Calculated properties

r2SCAN predicts that Ga7Ni2Y3 (No. 65) has a density of 6.61 g/cm³, an energy above competing phases of 25 meV/atom, a cohesive energy of 4.13 eV/atom and a states at Fermi level of 0.44 per eV per atom.